Simulation summary

formula	case	method	remark	result
O_i near the a-HfO₂/a-InGaZnO₄ interface	a-InGaZnO₄, 1.1 Å from interface 1, neighbours 1 Hf + 1 O + 1 Zn at q = +2, 2 In + 1 Zn at q = -2	TASK	one site in one model; a metastable level in HSE06; the glass itself may hold the carrier; includes a wider rearrangement of the stack; the defect moves or rebonds away from this site; the same calculation in HSE06 missed its lab check	+1/0 CTL referenced to the VBM of amorphous InGaZnO₄ 0.05 eV
(C_O + H) near the a-SiO₂/a-InGaZnO₄ interface (model 2)	1.7 Å into the a-SiO₂ from interface 1	TASK	one site in one model; a metastable level in HSE06; the passivant doesn't stay bonded at the defect; includes a wider rearrangement of the stack; an unsure charge correction; the same calculation in HSE06 missed its lab check	+4/+3 CTL referenced to the VBM of amorphous InGaZnO₄ 1.28 eV